Simulation summary

1. Li3Ir2In3 (R3m, #160), (01-12) facet: r2SCAN+rVV10 surface energy γ 1.15 J/m^2
2. SrGaGe (P63/mmc), (11-28) surface: r2SCAN+rVV10 surface energy γ 0.84 J/m^2
3. mariinskite (BeCr2O4), (201) facet: r2SCAN+U surface energy γ 2.03 J/m^2
4. Li2CuSn (F-43m), (111) surface: r2SCAN surface energy γ 0.66 J/m^2
5. hexagonal perovskite Ba5Ta4O15, (0001) facet: r2SCAN+rVV10 surface energy γ 0.88 J/m^2
6. Cr2GaC MAX phase (P6_3/mmc, #194), (0001) facet: PBEsol surface energy γ 2.51 J/m^2
7. YAlSe3 (P2_1/c, #14), (22-1) facet: r2SCAN surface energy γ 0.48 J/m^2
8. BaZn2O3 (Cmc2_1, #36), (310) facet: r2SCAN surface energy γ 0.90 J/m^2
9. Na2PdP (Cmcm, #63), (110) facet: PBEsol surface energy γ 0.45 J/m^2
10. Ti2Cu (I4/mmm), (105) surface: r2SCAN surface energy γ 2.19 J/m^2
11. Pb2PtO6 (Pnnm), (111) surface: r2SCAN surface energy γ 1.20 J/m^2
12. HfSiAs (P4/nmm, #129), (001) facet: r2SCAN surface energy γ 0.82 J/m^2